Computed values

Compound  Symmetry  Case  Functional  Remark  Minimum H ion energy to give the threshold recoil (for any lasting damage) [eV]  Minimum He ion energy to give the threshold recoil (for any lasting damage) [eV]  Minimum B ion energy to give the threshold recoil (for any lasting damage) [eV]  Minimum F ion energy to give the threshold recoil (for any lasting damage) [eV]  Minimum Ar ion energy to give the threshold recoil (for any lasting damage) [eV]  Minimum As ion energy to give the threshold recoil (for any lasting damage) [eV]
Si  Fd-3m  recoiling Si atom, bonded to 4 Si, 144-atom cell at 0 K, kicked along [0.72 1 0.27], 24° from pointing at a bonded neighbour, on a line that passes 1.0 Å from the Si atom 2.1 Å ahead  r2SCAN molecular dynamics  not checked against measurements; may be too low, as the damage wasn't relaxed; from the kinematics of one head-on collision with a free atom  147  45.1  24.5  20.5  20.3  24.8
Al2O3  -  aluminum recoil atom, corundum-type, 190-atom simulation cell at 0 K, primary knock-on atom bonded to 6 O, launched ~3° from directly away from one bonded neighbour and 14° from directly towards another, 61° from [0001], aimed to miss the O atom 1.9 Å ahead by 0.5 Å  r2SCAN molecular dynamics  this method missed its lab check in oxides; from the kinematics of one head-on collision with a free atom  205  63.1  34.8  29.3  29.5  36.5